Computed values

- Pd5CuSb (P4/mmm): DFT (r2SCAN) interband ε2 (0.5 eV) 38, interband ε2 (0.75 eV) 34, interband ε2 (1 eV) 33, interband ε2 (1.25 eV) 27, interband ε2 (1.5 eV) 21, interband ε2 (2 eV) 18
- HfZrZn2 (Fm-3m): DFT (r2SCAN) interband ε2 (3 eV) 13, interband ε2 (5 eV) 6.9
- WRu6Al5 (Cmmm): DFT (r2SCAN) interband ε2 (0.5 eV) 41, interband ε2 (0.75 eV) 21, interband ε2 (1 eV) 14, interband ε2 (1.25 eV) 10, interband ε2 (1.5 eV) 9.2, interband ε2 (2 eV) 12
- YAu5 (Cm): DFT (r2SCAN) interband ε2 (3 eV) 9.4, interband ε2 (5 eV) 6.0
- LiPd2Pb (Fm-3m): DFT (r2SCAN) interband ε2 (3 eV) 6.5, interband ε2 (5 eV) 6.0
- LaRuGa4 (Cmcm): DFT (r2SCAN) interband ε2 (0.5 eV) 81, interband ε2 (0.75 eV) 62, interband ε2 (1 eV) 42, interband ε2 (1.25 eV) 32, interband ε2 (1.5 eV) 28, interband ε2 (2 eV) 23
- La6Bi2ON (Fm-3m): r2SCAN+rVV10 interband ε2 (3 eV) 11, interband ε2 (5 eV) 8.3
- HfTa5C4 (C2/m): DFT (r2SCAN) interband ε2 (3 eV) 14, interband ε2 (5 eV) 11
- Ti9GaAl2 (P4/mmm): DFT (r2SCAN) interband ε2 (0.5 eV) 83, interband ε2 (0.75 eV) 70, interband ε2 (1 eV) 49, interband ε2 (1.25 eV) 35, interband ε2 (1.5 eV) 24, interband ε2 (2 eV) 23
- MgCuGe (P4/nmm): DFT (r2SCAN) interband ε2 (3 eV) 21, interband ε2 (5 eV) 6.9
- SrPdCu2 (Pmmn): DFT (r2SCAN) interband ε2 (3 eV) 6.9, interband ε2 (5 eV) 3.7
- ZrTiMoPt (F-43m): DFT (r2SCAN) interband ε2 (0.5 eV) 62, interband ε2 (0.75 eV) 63, interband ε2 (1 eV) 42, interband ε2 (1.25 eV) 44, interband ε2 (1.5 eV) 40, interband ε2 (2 eV) 26
- Y2AgIn (P4/mmm): DFT (r2SCAN) interband ε2 (0.5 eV) 21, interband ε2 (0.75 eV) 17, interband ε2 (1 eV) 22, interband ε2 (1.25 eV) 29, interband ε2 (1.5 eV) 26, interband ε2 (2 eV) 17
- Mg2IrP (Amm2): DFT (r2SCAN) interband ε2 (3 eV) 11, interband ε2 (5 eV) 4.8
- TiSeS (R3m): r2SCAN+rVV10 interband ε2 (3 eV) 6.0, interband ε2 (5 eV) 9.6
- TiGa3 (I4/mmm): DFT (r2SCAN) interband ε2 (0.5 eV) 20, interband ε2 (0.75 eV) 23, interband ε2 (1 eV) 31, interband ε2 (1.25 eV) 26, interband ε2 (1.5 eV) 27, interband ε2 (2 eV) 29
- La2RuPt3Al4 (P-4m2): DFT (r2SCAN) interband ε2 (0.5 eV) 52, interband ε2 (0.75 eV) 45, interband ε2 (1 eV) 37, interband ε2 (1.25 eV) 28, interband ε2 (1.5 eV) 23, interband ε2 (2 eV) 18
- Ce2CrIrP2O2 (P-4m2): DFT (r2SCAN) interband ε2 (3 eV) 7.9, interband ε2 (5 eV) 6.6
- Zr5Pb3As (P6_3/mcm): DFT (r2SCAN) interband ε2 (3 eV) 15, interband ε2 (5 eV) 12
- VPdB (Cmcm): DFT (r2SCAN) interband ε2 (0.5 eV) 59, interband ε2 (0.75 eV) 35, interband ε2 (1 eV) 33, interband ε2 (1.25 eV) 33, interband ε2 (1.5 eV) 31, interband ε2 (2 eV) 28
- CaLaPd4Si4 (P4/mmm): DFT (r2SCAN) interband ε2 (0.5 eV) 56, interband ε2 (0.75 eV) 43, interband ε2 (1 eV) 30, interband ε2 (1.25 eV) 24, interband ε2 (1.5 eV) 17, interband ε2 (2 eV) 8.4
- NbRuRhGe (I-4m2): DFT (r2SCAN) interband ε2 (0.5 eV) 48, interband ε2 (0.75 eV) 38, interband ε2 (1 eV) 26, interband ε2 (1.25 eV) 25, interband ε2 (1.5 eV) 32, interband ε2 (2 eV) 28
- Ca2Pd2Zn3 (C2/m): DFT (r2SCAN) interband ε2 (0.5 eV) 79, interband ε2 (0.75 eV) 55, interband ε2 (1 eV) 40, interband ε2 (1.25 eV) 24, interband ε2 (1.5 eV) 15, interband ε2 (2 eV) 7.4
- Y2Au3Zn2 (Cmcm): DFT (r2SCAN) interband ε2 (0.5 eV) 100, interband ε2 (0.75 eV) 65, interband ε2 (1 eV) 50, interband ε2 (1.25 eV) 39, interband ε2 (1.5 eV) 25, interband ε2 (2 eV) 12